Calculated properties

Q: What does DD-PBE0 on HSE06 geometries give for a substitutional Cd impurity (Cd_Si) in Si (charge 0, spin 1, about C3v symmetry, nucleus: Si with 3 Si at 2.31 to 2.34 Å and 1 Cd at 2.57 Å, with the most spin, mean of 3 alike) (remark: the ground state is unsure)?
A: The net spin on the atom (in its Voronoi cell) is 0.247 electrons.